Calculated properties

## bulk solid ZrF4 (C2/c), etch reaction ZrF4(s) + 3 HI(g) → ZrFI3(g) + 3 HF(g)
rev-vdW-DF2//r²SCAN+rVV10 results
remark: only r2SCAN+rVV10 has a lab check's verdict
overall reaction energy, normalised to the number of atoms removed: 2.93 eV

## bulk solid HfF4 (C2/c), etch reaction HfF4(s) + CH4(g) → HfF3(CH3)(g) + HF(g)
rev-vdW-DF2//r²SCAN+rVV10 results
remark: only r2SCAN+rVV10 has a lab check's verdict
overall reaction energy, normalised to the number of atoms removed: 4.18 eV

## amorphous HfO2 with 6.7×10¹⁴ F atoms/cm², reaction Hf* + 4 F* + 4 Ga(NMe2)3(g) → Hf vacancy + Hf(NMe2)4(g) + 4 GaF(NMe2)2(g) at a top Hf atom (originally bonded to 5 F and 1 O), surface area of 1.19 nm² per cell
ωB97M-V//r²SCAN+rVV10 results
remark: r2SCAN+rVV10 missed its lab check on which materials etch; one patch of a glass that a learned potential made; the surface is metastable, as it has a lower form
overall reaction energy, normalised to the number of atoms removed: 6.41 eV

## bulk solid NiCl2 (R-3m), etch reaction NiCl2(s) + 2 CH4(g) → Ni(CH3)2(g) + 2 HCl(g)
r²SCAN+rVV10 results
remark: another spin state is close in energy
overall reaction energy, normalised to the number of atoms removed: 6.26 eV

## bulk solid MgO (Fm-3m), etch reaction MgO(s) + 2 CF3COOH(g) → Mg(CF3COO)2(g) + H2O(g)
r²SCAN+rVV10 results
overall reaction energy, normalised to the number of atoms removed: 0.99 eV

## amorphous Al2O3 with 7.2×10¹⁴ F atoms/cm², reaction Al* + 3 F* + HCl(g) → Al vacancy + AlF2Cl(g) + HF(g) at a top Al atom (originally bonded to 2 O and 2 F), surface area of 1.11 nm² per cell
HSE06-D3(BJ)//r²SCAN+rVV10 results
remark: r2SCAN+rVV10 missed its lab check on which materials etch; one patch of a glass that a learned potential made; the surface is metastable, as it has a lower form
overall reaction energy, normalised to the number of atoms removed: 3.37 eV

## α-AlF3(01-12) carrying one AlF3 adspecies, reaction Al* + 3 F* + 2 SiCl4(g) → AlFCl2(g) + 2 SiFCl3(g) at the added Al atom (originally bonded to 5 F), surface area of 1.92 nm² per cell
RPBE//r²SCAN+rVV10 results
remark: r2SCAN+rVV10 missed its lab check on which materials etch
overall reaction energy, normalised to the number of atoms removed: 1.29 eV

## fluorinated In2O3(111) surface of the bixbyite phase at a F coverage of 3.4 nm⁻², reaction In* + 3 F* + 2 HCl(g) → In vacancy + InFCl2(g) + 2 HF(g) at a top In atom (originally bonded to 3 O and 3 F), surface area of 1.78 nm² per cell
RPBE//r²SCAN+rVV10 results
remark: r2SCAN+rVV10 missed its lab check on which materials etch
overall reaction energy, normalised to the number of atoms removed: 2.72 eV